Simulation summary

| formula | symmetry | case | functional | remark | result |
|---|---|---|---|---|---|
| Si | - | germanium–zinc complex (Ge_Si–Zn_Si), charge 0, spin 1, about Cs symmetry, nucleus: Si with 4 Si at 2.36 Å, 3.83 Å from the atom with the most spin, mean of 2 alike | HSE06 | the ground state is unsure | spin-up minus spin-down electron count in the atom's Voronoi cell 0.035 electrons; atomic s spin population ρs (PAW sphere) 0.002 electrons; p-projected spin magnetization within the atom's PAW sphere 0.015 electrons; atomic d spin population ρd (PAW sphere) 0.001 electrons |
| m-HfO2 | - | oxygen divacancy (V_O–V_O), charge +1, spin 1/2, on the O site with 4 Hf at a mean 2.20 Å and the O site with 3 Hf at a mean 2.08 Å, about C1 symmetry, nucleus: Hf with 6 O at 2.04 to 2.22 Å, 6.28 Å from the atom with the most spin | r²SCAN on HSE06 geometries | - | spin-up minus spin-down electron count in the atom's Voronoi cell 0.097 electrons |
| 4H-SiC | - | carbon divacancy (V_C–V_C), 4H polytype, charge +1, spin 1/2, on the hexagonal site of C and the quasi-cubic site of C, about Cs symmetry, nucleus: Si with 3 C at 1.87 to 1.91 Å and 1 Si at 2.62 Å, with the most spin, mean of 2 alike | r²SCAN on HSE06 geometries | - | spin-up minus spin-down electron count in the atom's Voronoi cell 0.232 electrons |
| α-quartz SiO2 | P3221 | C on O's site next to interstitial Cu, charge 0, spin 1/2, about C1 symmetry, nucleus: Cu with 1 C at 1.82 Å and 1 O at 1.94 Å, part of the defect, 1.82 Å from the atom with the most spin | DD-PBE0 on HSE06 geometries | - | spin-up minus spin-down electron count in the atom's Voronoi cell 0.096 electrons |
| beta-Si3N4 | - | yttrium at the silicon position, charge -2, spin 1/2, about Cs symmetry, nucleus: Si with 4 N at 1.62 to 1.76 Å, 3.07 Å from the atom with the most spin, mean of 2 alike | DD-PBE0 on HSE06 geometries | this charge is never the stable one | spin-up minus spin-down electron count in the atom's Voronoi cell 0.013 electrons |
| GaAs | - | nitrogen–vacancy complex (N_As–V_Ga), charge -2, spin 1/2, about C1 symmetry, nucleus: Ga with 4 As at 2.46 to 2.50 Å, 2.47 Å from the atom with the most spin | DD-PBE0 on HSE06 geometries | - | spin-up minus spin-down electron count in the atom's Voronoi cell 0.033 electrons |